First-principles data

HfO2 (orthorhombic, Pca21, polar) with 1.56% of the anions replaced by N and 1.56% by H, unstressed, Hf32O62NH simulation cell, uniform polarization switching through a tetragonal intermediate structure by HSE06 on r2SCAN+rVV10 geometries → calculated E_g (at the transition state) 5.7 eV
(2×1) phase of Cl-capped Si(001), reaction P(SiH3)3(g) + Cl* → P(SiH3)2* + SiH3Cl(g) (exchange with a surface group; the two bonds swap partners) at a surface Si atom, cell area 2.36 nm² by transition-state theory on HSE06-D3(BJ)//r2SCAN+rVV10 with a CCSD(T) cluster correction (remark: not checked against measurements) → log10(k_f/s⁻¹) at 800 °C starting from the adsorbed pre-reaction complex 2.9, log10(k_f/s⁻¹) at 1000 °C starting from the adsorbed pre-reaction complex 3.9
bare Ru(0001), band of the twist of CH2 bonded to O and Ru (mixed with the rock of CH2 bonded to O and Ru; one mode per cell) at the reacting site after the step OMe* → H2C=O* + H* (earlier: OMe is adsorbed alone), 1.0 nm² cell by r2SCAN+rVV10 (remark: not checked against measurements; the product may have lower forms) → IR intensity per cell with the field normal to the surface 0.0 km/mol
TaC (Fm-3m), tin diffusion by exchange with a vacancy, substitutional on the C site, paired with a C vacancy, chemical potentials limited by the elemental phases or spontaneous vacancy formation, competing compounds neglected by PBEsol on r2SCAN geometries (remark: the same calculation in r2SCAN missed its lab check; diffusion in real samples may be far faster) → activation energy of diffusion with equilibrium vacancies, Ta-rich 3.08 eV, activation energy of diffusion with equilibrium vacancies, C-rich 3.51 eV
YAl3N4 (Cm), substitutional vanadium impurity at the yttrium site, alloy with an ordered atomic arrangement by r2SCAN with HSE06 band edges (remark: this method missed its lab check) → most positive stable charge state 2 e, lowest stable charge state 0.00 e
prereaction complex for the ligand exchange ZrHF3(g) + AlH3(g) → ZrH2F2(g) + AlH2F(g), singlet spin state by ωB97X-D3(BJ) → entropy change from the isolated reactants at 298 K and 1 bar -153.5 J/(mol K), length of the additional Zr-Al bond between the two reactants 2.67 Å, Mayer bond order of the additional Zr–Al bond between the two reactants 0.51, length of the additional Zr-H bond between the two reactants 2.16 Å, Mayer bond order of the additional Zr–H bond between the two reactants 0.29, length of the additional H-Al bond between the two reactants 1.66 Å
amorphous In-Ga oxide (In:Ga = 3:1), In atom (bonded to 6 O; 3.51 Å from the defect) at an O vacancy (charge +2; the missing O was bonded to 3 In and 1 Ga; nearest metals In at 2.1 Å, Ga at 2.4 Å, In at 2.5 Å, In at 2.7 Å and Ga at 3.3 Å) by LAK on r2SCAN geometries (remark: such values missed their lab check, which had only other elements; a learned potential made the glass) → quadrupole coupling constant C_Q of ¹¹⁵In -230 MHz
3C-SiC (F-43m), P on Si's site next to a vacancy of Si, 3C polytype, charge -1, spin 1, about Cs symmetry by HSE06 hybrid DFT (remark: such values missed their lab check; not corrected for spin contamination; values under 150 MHz may be the supercell's) → spin-spin contribution to the zero-field splitting D 1945 MHz, magnitude of the zero-field splitting parameter E (spin-spin contribution only) 60 MHz